Computed values

* wurtzite AlN (P63mc), S on N's site next to a vacancy of N, charge +1, spin 1/2, about C1 symmetry, nucleus: Al with 3 N at 1.87 to 1.91 Å, 3.11 Å from the atom with the most spin: DD-PBE0 on HSE06 geometries ²⁷Al quadrupolar coupling constant 8.36 MHz, local spin population from Voronoi analysis 0.145 electrons